Calculated properties

Li2Co2P3O11 (space group #1)
functional: the learned potential PET-OMATPES, at its own relaxed structure and not DFT's
volume in a learned potential, at its own relaxed structure: 11.12 Å³ per atom
formation energy in a learned potential, at its own relaxed structures: -2.130 eV per atom
energy above rivals in a learned potential, at its own relaxed structures: 39 meV per atom

NaCoPt2O6 (space group #146)
functional: r2SCAN
magnetic moment: 0.0 μB per atom